layer of atomic N on the Si/Ti-terminated C54-TiSi2(131) surface, axes a < b < c, 9.5 N atoms/nm² by rev-vdW-DF2 (remark: this method missed its lab check on pure metals; the layer reconstructs the surface, and other reconstructions may be lower) -> mean E_ads per N from NH3(g) with release of 3/2 H2(g), negative for exothermic adsorption -0.29 eV